We ran r²SCAN+rVV10 on Br₄CsI in C2/c and found that its effective mass of electrons is 2.70 mₑ. We ran r²SCAN+U on MoO₄Y in C2/c and found that its effective mass of electrons is 1.30 mₑ.